| compound | symmetry | system | functional | remark | result |
|---|---|---|---|---|---|
| CoSi2 | Fm-3m | (111) cleavage through a layer of substitutional Al on Co sites, fluorite prototype, 2.05 Al/nm² or 1 per 4 primitive cells in the plane, uncharged cell, cleavage between planes with d = 1.53 Å, Si outermost on both fracture surfaces | r²SCAN+rVV10 on r²SCAN geometries | not checked against measurements | segregation energy per Al atom from the bulk to the relaxed fracture surface (negative for an embrittler) -1.27 eV; relative change in relaxed work of separation with respect to the pure crystal -10.9 %; relaxed W_sep (total for the two surfaces) 3.42 J m⁻² |
| RuAl | Pm-3m | (110) cleavage through a layer of substitutional Al on Ru sites, areal density 1.99 Al nm⁻² (1 in every 4 primitive cells of the plane), uncharged cell, interlayer spacing at the cut 2.11 Å, Ru and Al exposed on both surfaces | PBEsol on rescaled r²SCAN geometries | not checked against measurements; may be of another magnetic state | segregation energy per Al atom from the bulk to the relaxed fracture surface (negative for an embrittler) -1.17 eV; relative change in relaxed work of separation with respect to the pure crystal -7.4 %; relaxed W_sep (total for the two surfaces) 4.69 J m⁻² |
| Fe | Im-3m | (100) cleavage through a layer of substitutional Al on Fe sites, Γ_Al = 3.22 nm⁻² (1 per 4 primitive 2D cells), cell charge q = 0, cleaved between atomic planes spaced by 1.39 Å | RPBE on rescaled PBEsol geometries | the same calculation in PBEsol missed its lab check | segregation energy per Al atom from the bulk to the relaxed fracture surface (negative for an embrittler) -0.64 eV; relative change in relaxed work of separation with respect to the pure crystal -7.1 % |